DFT results

formula	method	remark	shortest bond from adsorbate Ta to surface Ta [Å]	shortest bond from adsorbate Ta to surface Al [Å]	shortest bond from adsorbate Cl to surface Al [Å]	Ta-Cl bond length within the adsorbate [Å]
TaCl4 adsorbed on the Al-terminated Al3Ta(110) surface	rev-vdW-DF2	the program warned about an electronic state	2.69	2.99	2.41	2.48